| formula | symmetry | case | method | energy of a vacancy of the most electronegative element with the RPA's correction [eV] |
|---|---|---|---|---|
| TaNbC2 | R-3m | neutral C vacancy | r2SCAN with the RPA's correction | 0.56 |